Calculated properties

Compound	System	Method	Remark	Result
interstitial H in amorphous InGaZnO4 of low density (5.24 g/cm³)	-	r²SCAN + transition-state theory	a learned potential made the glass; the activation energy is too high, to judge by measurements	SD over samples of the activation energy for defect diffusion (charge +1, 100–400 °C) 0.23 eV
β-Si3N4(0001) termination carrying 6.0 NH2 + 6.0 NH per nm²	N atom (in C3H9AlNO; bonded to 2 H and Al) of the adsorbed product of the step N-AlMe(OiPr)* + NH3 → N-Al(NH2)(OiPr)* + CH4 (earlier: AlMe2(OiPr) monomer binds at N-H and loses Me as CH4), areal coverage of 0.67 per square nanometer	r²SCAN on r²SCAN+rVV10 geometries	the product may have lower forms	Q_Bader of N (ground state) -1.58 e; Bader charge on N in the core-hole state, including the charge of the hole -1.36 e; Bader electrons gained by the adsorbate upon core-hole creation (overestimates the charge transfer) 0.15